| compound | system | theory | remark | result |
|---|---|---|---|---|
| the reaction CH2* → CH* + H* on Ru(0001) | - | RPBE//rev-vdW-DF2 | not checked against measurements | reaction energy (each species adsorbed separately) -0.55 eV |
| Mo(110) (clean surface) | reaction SiMe2(C2H4CF3)(NMe2) → SiMe2(C2H4CF3)* + NMe2* (SiMe2(C2H4CF3)(NMe2) = (dimethylamino)dimethyl(3,3,3-trifluoropropyl)silane), 1.12 nm² cell | r2SCAN+rVV10 | not checked against measurements | reaction energy (from the separated reactants to the adsorbed products) -2.57 eV |